Compound & Theory & Remark & Result \\
\hline
Fm$\bar{3}$m Rh$_2$P(110)/Pnma LaAsTe(100) junction & r²SCAN+rVV10 & this method failed a lab check: work of separation & work of separation W$_{sep}$ 1.65 J/m² \\
R-3m RbTmO2(10-14) on I-42d CaGeN2(110) & r²SCAN+rVV10 with HSE06 band edges & 4f levels left out & valence band discontinuity ΔE$_v$ (positive if higher in the film) -1.67 eV; conduction band discontinuity ΔE$_c$ (positive if higher in the film) -0.564 eV \\